Calculated properties

## tetragonal NiNaSi (001) (space group P4/nmm), no spin
r2SCAN+rVV10 results
work function Φ: 2.11 eV

## LuUSi (space group P4/nmm), (001) surface
r2SCAN meta-GGA results
work function Φ: 2.90 eV

## tetragonal RuLaP (001) (space group P4/nmm)
r2SCAN meta-GGA results
work function Φ: 2.64 eV

## LaH2 (space group P-3m1), (0001) surface
r2SCAN+rVV10 results
work function Φ: 2.45 eV

## tetragonal Cu2TlS2 (001) (space group I4/mmm)
GGA-PBE results
work function Φ: 3.61 eV

## tetragonal AlKSi (001) (space group P4/nmm)
r2SCAN meta-GGA results
work function Φ: 1.46 eV

## Cs2Pd3Hg4Tl (space group R-3m), (0001) surface
r2SCAN meta-GGA results
work function Φ: 1.19 eV

## face-centered cubic gold (331)
GGA-PBE results
work function Φ: 5.02 eV
observed: Au (fcc (A1), Fm-3m): work function 4.9 eV

## tetragonal BeAcSi (110) (space group I41md)
r2SCAN meta-GGA results
work function Φ: 2.99 eV

## trigonal Cu2ThLiP2 (01-12) (space group P-3m1)
r2SCAN meta-GGA results
work function Φ: 3.28 eV

## tetragonal Au2Yb (110) (space group I4/mmm)
r2SCAN+rVV10 results
work function Φ: 3.51 eV

## tetragonal Pt2AcSi2 (112) (space group P4/nmm)
r2SCAN meta-GGA results
work function Φ: 3.57 eV

## zvyagintsevite (PbPd3), (211) surface plane
r2SCAN meta-GGA results
work function Φ: 4.38 eV

## WGe2 (space group I4/mmm), (001) surface
r2SCAN+rVV10 results
work function Φ: 4.64 eV

## trigonal Al4Co2Ca4Si9 (01-13) (space group P-3m1), no spin
r2SCAN meta-GGA results
work function Φ: 4.16 eV

## orthorhombic Rh3ScLa2 (001) (space group Immm)
r2SCAN meta-GGA results
work function Φ: 2.68 eV

## cubic dinickel phosphide (Ni2P) (space group Fm-3m), (110) surface plane, no spin
GGA-PBE results
work function Φ: 4.76 eV

## B2 MgTm (210)
r2SCAN meta-GGA results
work function Φ: 3.39 eV

## monoclinic Hf4NaP5 (31-2) (space group C2/m)
r2SCAN meta-GGA results
work function Φ: 3.83 eV

## rhombohedral Pd3K2Sb (10-11) (space group R-3m)
r2SCAN meta-GGA results
work function Φ: 2.14 eV

## Li2SrIr (space group R-3m), (01-15) surface
r2SCAN meta-GGA results
work function Φ: 2.76 eV

## hexagonal Al2Th (11-20) (space group P6/mmm)
GGA-PBE results
work function Φ: 4.04 eV

## hexagonal Pt2PrH2 (10-11) (space group P6/mmm)
r2SCAN meta-GGA results
work function Φ: 3.90 eV

## Ca2PdAu (space group Fm-3m), (111) surface
r2SCAN meta-GGA results
work function Φ: 2.97 eV